Calculated properties

- α-cristobalite SiO2(101) with 4.9 single silanols per nm², C atom (in C16H41N4Nb; bonded to 2 H, N and C; C-N 1.50 Å, C-C 1.51 Å) of reacted Nb(NtBu)(NEt2)3 (turned into C16H41N4Nb (with H2 from the slab, on O)), coverage 0.61 per nm²: r2SCAN ΔSCF on r2SCAN+rVV10 geometries (remark: not checked against measurements; other products may be lower) core-level C 1s binding-energy shift (relative to C bonded to 2 H, N and C in gaseous Nb(NtBu)(NEt2)3) -0.04 eV, initial-state part of the C 1s shift (relative to C bonded to 2 H, N and C in gaseous Nb(NtBu)(NEt2)3) 0.61 eV, final-state (screening) part of the C 1s shift (relative to C bonded to 2 H, N and C in gaseous Nb(NtBu)(NEt2)3) -0.65 eV